Task: estimate the HSE06 (relaxed in HSE06) result for amorphous In-Zn-O (In:Zn = 1:1) containing one interstitial O2 molecule (at a site beside a void where it rests at charge 0 as a triplet O2 molecule, with O bonded to no metal, and O bonded to no metal) (remark: a learned potential made the glass; not checked against measurements, and a related check on crystals missed; one site in one model).
Answer: transition level below conduction band (0/-2) 0.25 eV, transition level below conduction band (0/-1) 0.50 eV and transition level below conduction band (-1/-2) 0.00 eV

Task: estimate the harmonic transition-state theory on optB88-vdW//rev-vdW-DF2 result for H2* + Cl* → HCl* + H* over Rh(111) at an Cl precoverage of 7.0 per nm² (1.01 nm² cell) (remark: the same calculation in rev-vdW-DF2 missed its lab check on clean surfaces' barriers).
Answer: log10 of the forward rate constant in s⁻¹ (200 °C, per site at unit coverages) 1.9, log10 of the forward rate constant in s⁻¹ (300 °C, per site at unit coverages) 3.4, log10 of the forward rate constant in s⁻¹ (400 °C, per site at unit coverages) 4.5 and log10 of the backward rate constant in s⁻¹ (300 °C, per site at unit coverages) 4.7

Q: What does RPBE-D3//r²SCAN+rVV10 give for Sn(NMe2)4 adsorbed on Si(100)-(2×1), with one H on each dimer atom (coverage 0.85 per nm², reacted: split into SnC6H18N3 (on Si) and C2H6N (on Si), 1 Sn-N bond opened) (remark: not checked against measurements; other products may be lower)?
A: The reactive adsorption energy from the gas (negative if exothermic) is -1.06 eV.

Task: estimate the HSE06-D3//r²SCAN+rVV10 result for SF6 adsorbate on β-phase Si3N4(0001) with 6.0 F and 6.0 NH per nm² (coverage 0.67 per nm², intact) (remark: not checked against measurements).
Answer: adsorption energy (negative if bound) -0.26 eV

Q: What does RPBE//r²SCAN+rVV10 give for the reaction OH(surface) + 1/2 Br2(g) → Br(surface) + 1/2 O2(g) + 1/2 H2(g) on hydroxylated (0001) surface of α-Al2O3 (15.3 bridging OH per nm²) after OH-to-Br exchange of 0.7 per nm² (1.37 nm² cell) (remark: not checked against measurements)?
A: The mean reaction energy (from zero up to this coverage) is 2.19 eV.

Task: estimate the DLPNO-CCSD(T)/CBS//B3LYP-D4 plus ωB97M-V/SMD solvation result for Si–O bond cleavage in Si(OH)3-OSiH3 (a cluster model of SiO2) by OH⁻ in aqueous solution (1 further explicit water, etchant at 1 mol/L, associative path) (remark: this method missed its lab check; with so few waters the separated reactants lie too high, so the etchant seems too reactive).
Answer: Gibbs energy barrier at 25 °C (largest rise from the reactants or any minimum reached first) 51.8 kJ/mol and log10 of the Eyring rate per bond in s⁻¹ (25 °C, 1 mol/L of etchant) 3.7

Task: estimate the RPBE//r²SCAN+rVV10 result for the reaction O-H* + SiH2(NEt2)2 → O-SiH2(NEt2)* + HNEt2 (first ligand exchange) on hydroxylated m-ZrO2(-111), OH_br density = 4.5 nm⁻² (br = bridging) (1.33 nm² cell) (remark: r2SCAN+rVV10 missed its lab check on barriers; a higher saddle may lie on the way).
Answer: activation barrier (from the adsorbed state) 0.27 eV, transition-state energy (relative to the separated reactants) 1.05 eV and overall barrier (largest rise from any state to a later one, desorption included) 1.05 eV

Q: What does transition-state theory on r²SCAN+rVV10 give for the reaction Zn (adatom) + Ga (top layer) → Zn (top layer) + Ga (adatom) (an adatom's exchange into the top layer) on clean (110) surface of GaP (1.25 nm² cell) (remark: not checked against measurements)?
A: The log10 of the rate constant of crossing the barrier in s⁻¹ (400 °C) is 2.9, the log10 of the rate constant of crossing the barrier in s⁻¹ (550 °C) is 4.7 and the log10 of the rate constant of crossing the barrier in s⁻¹ (700 °C) is 6.0.

Q: What does rev-vdW-DF2 give for the bond-breaking step that turns adsorbed CH3NHCHCH2 into adsorbed CH3NHCCH2 plus hydrogen adatom on Co/Si-terminated CoSi(100) (remark: not checked against measurements)?
A: The reaction energy (each species adsorbed separately) is 0.48 eV.

Q: What does r²SCAN+rVV10 give for a C atom (in C4H4S; bonded to H, C and S, and to Mo of the surface) of reacted thiophene (rearranged) on clean Mo(110) (coverage 0.89 per nm²) (remark: other products may be lower)?
A: The bond length C-H is 1.09 Å, the bond length C-C is 1.43 Å, the bond length C-S is 1.79 Å, the bond length C-Mo (to the surface) is 2.20 Å and the height above the adsorbate-free surface's top heavy atom is 2.3 Å.

Q: What does r2SCAN give for a C-on-Si antisite next to the C self-interstitial in 4H-silicon carbide (4H polytype, charge +1, Cs symmetry, local vibrational mode: the 4th highest of 7) (remark: may lie within the host's longitudinal optical band)?
A: The harmonic wavenumber is 991 cm-1 and the harmonic wavenumber (¹³C in place of ¹²C at both of the defect's C) is 981 cm-1.

Task: estimate the a collision-limit estimate on ωB97M-V//PBE0-D3(BJ) result for the gas-phase reaction Rh(thd)(cod) → Rh(cod) + thd (cod: 1,5-cyclooctadiene, thd: 2,2,6,6-tetramethyl-3,5-heptanedionato) (remark: not checked against measurements).
Answer: log10 of an upper bound on the high-pressure rate constant in s⁻¹ (200 °C) -24.8, log10 of an upper bound on the high-pressure rate constant in s⁻¹ (300 °C) -16.5 and log10 of an upper bound on the high-pressure rate constant in s⁻¹ (400 °C) -10.7